Compound & Theory & O coverage [ML] \\
\hline
oxygen on a monolayer of Pd on Au(111), after 1000 L of O2 at 480 K & kinetic Monte Carlo on the mean of r2SCAN and BEEF-vdW & 0.26 \\